First-principles data

compound & system & functional & remark & forward barrier [eV] & reverse barrier [eV] & reaction energy (final less initial state) [eV] \\
\hline
Si dangling bond back-bonded to two Si and one O near the Al2O3/Si(001) interface & 0.6 Å into the Si from interface 2, the lower (001) face of Si against Al2O3, total charge 0, reaction: Si-H → bare Si + H in a nearby bond & HISS & one path at one site in one model; the same calculation in HSE06 missed its lab check & 2.97 & 0.73 & 2.24 \\